DFT results

[r2SCAN] Zr2Mn2C3 (C2/m): E_f = -0.54 eV atom⁻¹
[r2SCAN] ScIrAl5 (P4/mmm), 193Ir Mössbauer spectrum: isomeric shift of iridium referred to Ir metal = 0.76 mm/s
[r2SCAN] YAgTe2O8 (I-4): average electron effective mass = 0.40 m₀
[r2SCAN] rhombohedral CuNiFe2Cr8S16 (R3m): average electron effective mass = 4.00 m₀